Calculated properties

reduced-density amorphous InGaZnO4 (ρ = 5.24 g cm⁻³), O atom (bonded to 2 In and 1 Zn at 1.95 to 2.19 Å), undefected host, quenched structure no. 1
functional: r2SCAN meta-GGA
remark: such values missed their lab check; a learned potential made the glass
oxygen-17 quadrupolar coupling C_Q: 4.80 MHz
quadrupole asymmetry parameter η: 0.39